Computed values

CsHO in Cmc21, -1.5% biaxial strain in the (001) plane / DFT (LDA) (remark: without LO-TO splitting) / highest phonon wavenumber at q = 0 (without LO–TO splitting): 2891 1/cm
monoclinic K5AuBr4 in C2/m, monoclinic / DFT-HSE06 / calculated VBM–CBM gap: 3.99 eV
trigonal Hf2Ti2CN3 in P3m1, trigonal / DFT-PBEsol / B0: 268 GPa
monoclinic Li5VO5 in C2/m, monoclinic / vdW-DF-cx (remark: doubtful) / reciprocal of the direction-averaged inverse hole effective mass: 1.515 m_e
χ-WCo3 / PBEsol+SOC / mean density of states in a window of roughly ±0.2 eV centred on EF: 0.752 states/eV per atom / maximum local spin moment: 0.345 μ_B / maximum on-site orbital magnetic moment (absolute value): 0.013 μ_B
Nb5Ru in P4/mmm / mBEEF / heat of formation: -0.16 eV atom⁻¹
tetragonal Nb2Tl in I4/mmm, tetragonal / PBEsol+SOC (remark: without LO-TO splitting) / highest phonon wavenumber at q = 0 (without LO–TO splitting): 182 1/cm
PdTeSe in Pmn21 / DFT-r2SCAN / mass per unit volume: 7.427 g/cm^3 / ⟨dNN⟩: 2.633 angstrom / lattice parameter along the a axis: 4.037 angstrom / lattice constant b: 5.270 angstrom / cell parameter along the c axis: 6.579 angstrom / shortest distance between palladium and a neighbouring atom: 2.656 angstrom
NbMoSeTe3 in P3m1, -1.5% biaxial strain in the (0001) plane / PBEsol+DMFT / calculated VBM–CBM gap: 0.00 eV
tetragonal Cu2ZnCl4 in I-42m, tetragonal / HISS+SOC / θD from elastic constants: 192.9 K
tetragonal NbAlC in P4/nmm, tetragonal / PET-MAD-S 1.6 (machine-learned potential) (remark: doubtful: the cell is unstable against strain in DFT) / B0: 190 GPa
In3AlP3Sb in Pmm2 / PET-OMat-S+D3(BJ) (machine-learned potential) (remark: without LO-TO splitting) / highest phonon wavenumber at q = 0 (without LO–TO splitting): 402 1/cm